Computed values

According to HSE, Mg2Zn3STe4 (space group R3m) ((11-20)-plane biaxial strain: +1.5%, cell clamped out of plane) has a computed direct gap E_g,dir of 1.972 eV. According to r²SCAN, YTaGe (space group P4/nmm) has a ΔE_f of -0.68 eV/atom. According to v2-sregTM, Au2Cu2TiS4 (space group I-42m) (on the lattice of Ag2Cu2TiS4) has a computed direct gap E_g,dir of 1.010 eV. According to GGA-PBEsol, KNa2MgH5 (space group Immm) has a bulk modulus B of 27 GPa. At the r2SCAN+SOC level, Cu2InBTe3Se (space group P1) (remark: doubtful: it includes the strain energy of another functional's geometry) shows a mixing energy relative to Cu2InBSe4 and Cu2InBTe4 in the I-4 structure of 12.64 meV per atom. At the HSE level, CaGe2Si2 (space group P63/mmc) shows a computed band gap of 0.00 eV. According to HSE, Rb2YbCl4 (space group I4/mmm) has a computed direct gap E_g,dir of 2.560 eV. According to r2SCAN+SOC, LaMn2Ga2 (space group I4/mmm) (remark: not the ground state) has a net spin moment of 1.48 μ_B/atom.